Simulation summary

## Al2Y (space group Fd-3m), randomly placed Al vacancies, 5.9 per 100 lattice sites, or 9% of the Al sites, atoms at rest, averaged over directions
r2SCAN + Kubo-Greenwood on PBEsol geometries results
remark: not checked against measurements
ρ$_{res}$: 108 μΩ cm
specific residual resistivity of the defects ρ$_0$/c: 18 μΩ cm per % of sites

## Cu (space group Fm-3m), randomly placed interstitial O atoms, 2.9 per 100 lattice sites, atoms at rest, averaged over directions
LDA + Kubo-Greenwood on PBEsol geometries results
remark: not checked against measurements
ρ$_{res}$: 18.6 μΩ cm
specific residual resistivity of the defects ρ$_0$/c: 6.4 μΩ cm per % of sites

## WC (space group P-6m2), randomly placed Si atoms on W sites, 2.9 per 100 lattice sites, or 6% of the W sites, atoms at rest, averaged over directions
PBEsol + Kubo-Greenwood results
remark: not checked against measurements
ρ$_{res}$: 227 μΩ cm
specific residual resistivity of the defects ρ$_0$/c: 77 μΩ cm per % of sites

## nickel disilicide (space group Fm-3m), randomly distributed Ni vacancies, 17% of Ni sites, equivalent to 5.8 per 100 total lattice sites, no thermal vibrations, isotropic average
LDA + Kubo-Greenwood on PBEsol geometries results
remark: not checked against measurements
ρ$_{res}$: 45.8 μΩ cm
specific residual resistivity of the defects ρ$_0$/c: 7.9 μΩ cm per % of sites

## amorphous Rh$_{80}$O$_{20}$ (a-Rh$_{80}$O$_{20}$), prepared by melt quenching, static atoms
PBEsol + Kubo-Greenwood results
remark: the same calculation in r2SCAN missed its lab check on glasses; a learned potential made the glass
electrical resistivity in the T → 0 limit: 93.1 μΩ cm

## vanadium trialuminide (space group I4/mmm), randomly distributed substitutional V on Al sites, D022 structure, 6.2 per 100 lattice sites, or 8% of the Al sites, begun with parallel moments, atoms at rest, averaged over directions, two spin channels in parallel
LDA + Kubo-Greenwood on PBEsol geometries results
remark: not checked against measurements; spin mixing could raise it; unreliable and perhaps mostly an artifact, as the method gives even the perfect crystal a sizable resistivity; the host has few or slow carriers, so it may be off severalfold
ρ$_{res}$: 346 μΩ cm
specific residual resistivity of the defects ρ$_0$/c: 55 μΩ cm per % of sites

## tungsten disilicide (space group I4/mmm), anti-site disordering, long-range order parameter S = 0.90, with 1 fully ordered and 0 fully disordered, static lattice, directionally averaged
PBEsol + Kubo-Greenwood results
remark: not checked against measurements; the true value may be far higher, owing to localization; the host has few or slow carriers, so it may be off severalfold; spin-orbit coupling, which is left out, would probably raise it
ρ$_{res}$: 362 μΩ cm

## titanium trialuminide (space group I4/mmm), O atoms dispersed at random in the lattice interstices, D0₂₂-type, defect-to-lattice-site ratio 3.1:100, no phonons, direction-averaged
PBEsol + Kubo-Greenwood results
remark: not checked against measurements
ρ$_{res}$: 58.4 μΩ cm
specific residual resistivity of the defects ρ$_0$/c: 19 μΩ cm per % of sites

## ruthenium metal (space group P6$_3$/mmc), randomly distributed substitutional Si on Ru sites, defect-to-lattice-site ratio 12.0:100, frozen ions, orientationally averaged
LDA + Kubo-Greenwood on PBEsol geometries results
remark: not checked against measurements
ρ$_{res}$: 72.6 μΩ cm
specific residual resistivity of the defects ρ$_0$/c: 6.1 μΩ cm per % of sites

## ruthenium monosilicide (space group Pm-3m), anti-site disordering, long-range order parameter S = 0.75, with 1 fully ordered and 0 fully disordered, static lattice, directionally averaged
PBEsol + Kubo-Greenwood results
remark: not checked against measurements; the true value may be far higher, owing to localization; the lattice partly rebuilt itself on relaxing; a cell changed shape, which a film might not allow; not fully relaxed
ρ$_{res}$: 277 μΩ cm

## diplatinum silicide (space group I4/mmm), randomly distributed substitutional Si on Pt sites, 9% of Pt sites, equivalent to 6.1 per 100 total lattice sites, no thermal vibrations, isotropic average
PBEsol + Kubo-Greenwood results
remark: not checked against measurements; over 15% unsure, as the sampled cells differ; spin-orbit coupling, which is left out, would probably raise it; even the perfect host changes shape in PBEsol, so it may not keep this structure; many defects may have changed form on relaxing; a cell changed shape, which a film might not allow
ρ$_{res}$: 70.3 μΩ cm
specific residual resistivity of the defects ρ$_0$/c: 12 μΩ cm per % of sites

## titanium (space group P6$_3$/mmc), H atoms dispersed at random in the lattice interstices, defect-to-lattice-site ratio 6.2:100, frozen ions, orientationally averaged
r2SCAN + Kubo-Greenwood on PBEsol geometries results
remark: not checked against measurements; the extrapolation to zero broadening is over 20% unsure; may be somewhat high, as the method gives the perfect crystal a resistivity too
ρ$_{res}$: 26.2 μΩ cm
specific residual resistivity of the defects ρ$_0$/c: 4.2 μΩ cm per % of sites

## hafnium mononitride (space group Fm-3m), randomly distributed substitutional Cl on N sites, 24% of N sites, equivalent to 12.0 per 100 total lattice sites, no thermal vibrations, isotropic average
LDA + Kubo-Greenwood on PBEsol geometries results
remark: not checked against measurements; over 15% unsure, as the sampled cells differ; the lattice partly rebuilt itself on relaxing; a cell changed shape, which a film might not allow; not fully relaxed
ρ$_{res}$: 103 μΩ cm
specific residual resistivity of the defects ρ$_0$/c: 8.6 μΩ cm per % of sites

## Al3Zr (space group Pm-3m), randomly placed Zr vacancies, 5.8 per 100 lattice sites, or 23% of the Zr sites, atoms at rest, averaged over directions
LDA + Kubo-Greenwood on PBEsol geometries results
remark: not checked against measurements
ρ$_{res}$: 84.9 μΩ cm
specific residual resistivity of the defects ρ$_0$/c: 15 μΩ cm per % of sites

## nickel monosilicide (space group Pnma), anti-site disordering, long-range order parameter S = 0.75, with 1 fully ordered and 0 fully disordered, static lattice, directionally averaged
LDA + Kubo-Greenwood on PBEsol geometries results
remark: not checked against measurements; the lattice partly rebuilt itself on relaxing; a cell changed shape, which a film might not allow; not fully relaxed
ρ$_{res}$: 102 μΩ cm

## ditantalum nitride (space group P-3m1), randomly distributed substitutional Al on Ta sites, 9% of Ta sites, equivalent to 6.1 per 100 total lattice sites, no thermal vibrations, isotropic average
r2SCAN + Kubo-Greenwood on PBEsol geometries results
remark: not checked against measurements
ρ$_{res}$: 50.0 μΩ cm
specific residual resistivity of the defects ρ$_0$/c: 8.2 μΩ cm per % of sites